Calculated properties

crystal & system & theory & remark & length of the Mo–H bond [Å] & d_min(Mo–Mo) [Å] & maximum bond distance r_max(Mo–Mo) [Å] & d(Mo–C_ads) [Å] & d(Mo–Si_ads) [Å] \\
\hline
bare Mo(110) & surface Mo atom (bonded to H and 10 Mo, and to C and Si of the adsorbate; 0.1 Å above the adsorbate-free surface's top heavy atom; one of 2 alike) beside reacted SiMe3Cl (split into C3H9Si (on Mo) and Cl (on Mo)), coverage 0.89 per nm² & r2SCAN+rVV10 & other products may be lower & 2.12 & 2.69 & 3.17 & 2.63 & 2.73 \\